Computed values

With rev-vdW-DF2//r2SCAN+rVV10, we obtain for the reaction HfCl4 → HfCl3* + Cl* at a full inhibitor layer of 1,3-dimethylimidazol-2-ylidene (bound by IMe → C5H7N2* + ½ H2; 3.8 per nm²) on bare (0001) face of ruthenium (1.57 nm² periodic slab model) (remark: not checked against measurements; an unconfirmed saddle) an ETS relative to the separated reactants of 1.52 eV, a surface reaction barrier starting from the adsorbed state of 1.99 eV and a ΔE‡ shift of the TS level by the inhibitor (inhibited − uninhibited, best site on each) of 3.85 eV.
Calculations on an F atom (bonded to Si, and to Ru of the surface) of intact adsorbed SiF4 on bare RuAl(110) surface (adsorbed at a surface density of 1.00 × 10¹⁴ per cm²) with PBEsol ΔSCF on r2SCAN+rVV10 geometries (remark: its lab check passed, but had no case like this; partly dissociated, with a bond stretched by over 18%; at best metastable, as a reacted form is lower) yield a F 1s core-level binding energy relative to EF (calibrated against one experimental peak) of 685.34 eV.
With r2SCAN+rVV10//rev-vdW-DF2, we obtain for the reaction Al(CH2CHCH2)I* → AlI* + CH2CHCH2* on Al/Rh-terminated RhAl(110) (remark: this method puts whole depositions too far uphill) a ΔE_rxn (species adsorbed separately) of -0.26 eV.
Calculations on the gas-phase ion-pair formation e⁻ + Co(CO)2(NO)(CNMe) → Co(CO)2(NO)⁺ + CNMe⁻ (as loosely held pieces) + e⁻ (CNMe: methyl isocyanide) with r2SCAN-D4//ωB97X-D3(BJ) (remark: not checked against measurements) yield a thermodynamic threshold energy at 0 K of 10.19 eV.